{"formula": "oxygen adsorbed on V(110) after dosing 100 L O₂ at 350 K", "xc": "BEEF-vdW (VASP)", "differential O adsorption energy at the final coverage [eV]": -2.25, "average E_ads of O [eV]": -4.05}
{"formula": "oxygen adsorbed on Zr(0001) after dosing 300 L O₂ at 600 K", "xc": "BEEF-vdW (VASP)", "differential O adsorption energy at the final coverage [eV]": -4.60, "average E_ads of O [eV]": -5.37}
{"formula": "oxygen adsorbed on Co(0001) after dosing 300 L O₂ at 200 K", "xc": "r2SCAN (VASP)", "differential O adsorption energy at the final coverage [eV]": -1.60, "average E_ads of O [eV]": -2.53}
{"formula": "O adlayer formed by exposing a monolayer of Rh on Ir(111) to 300 langmuir of O₂ at 600 K", "xc": "the mean of r2SCAN and BEEF-vdW", "differential O adsorption energy at the final coverage [eV]": -1.04, "average E_ads of O [eV]": -1.65}
{"formula": "oxygen adsorbed on Rh(111) after dosing 4.9 L O₂ at 450 K", "xc": "BEEF-vdW (VASP)", "differential O adsorption energy at the final coverage [eV]": -1.69, "average E_ads of O [eV]": -1.70}
{"formula": "oxygen adsorbed on Ti(0001) after dosing 100 L O₂ at 350 K", "xc": "the mean of r2SCAN and BEEF-vdW", "remark": "a bulk oxide is more stable", "differential O adsorption energy at the final coverage [eV]": -4.48, "average E_ads of O [eV]": -5.48}
{"formula": "oxygen adsorbed on +2%-strained Ru(0001) after dosing 14 L O₂ at 400 K", "xc": "BEEF-vdW (VASP, hop ceiling: 0.1)", "differential O adsorption energy at the final coverage [eV]": -1.86, "average E_ads of O [eV]": -2.32}
{"formula": "O adlayer formed by exposing a monolayer of Pt on Ru(0001) to 3 langmuir of O₂ at 350 K", "xc": "BEEF-vdW (VASP)", "differential O adsorption energy at the final coverage [eV]": -0.30, "average E_ads of O [eV]": -0.25}
{"formula": "oxygen adsorbed on Pt(111) after dosing 3 L O₂ at 350 K", "xc": "the mean of r2SCAN and BEEF-vdW", "remark": "a saddle wasn't confirmed", "differential O adsorption energy at the final coverage [eV]": -1.08, "average E_ads of O [eV]": -1.08}
{"formula": "oxygen adsorbed on W(110) after dosing 114 L O₂ at 400 K", "xc": "r2SCAN (VASP, runs: 64)", "differential O adsorption energy at the final coverage [eV]": -3.91, "average E_ads of O [eV]": -4.11}
{"formula": "oxygen adsorbed on Re(0001) after dosing 3 L O₂ at 200 K", "xc": "the mean of r2SCAN and BEEF-vdW", "remark": "a saddle wasn't confirmed", "differential O adsorption energy at the final coverage [eV]": -3.14, "average E_ads of O [eV]": -3.34}